Simulation summary

| Formula | Case | Functional | avg. Cu-Si bond length, deposit–substrate [Å] |
|---|---|---|---|
| fcc Cu(100) with a single Si adatom per supercell | 102 Å² surface cell | r2SCAN | 2.29 |